{"formula": "orthorhombic La6Ni4N6SbP3", "sg": "No. 38", "xc": "r²SCAN", "ρ_calc [g/cm3]": 6.992, "average nearest-neighbor distance [Å]": 2.183, "lattice parameter along the a axis [Å]": 5.460, "b-axis lattice constant [Å]": 5.452, "c-axis length [Å]": 21.81, "mean P NN distance [Å]": 1.715}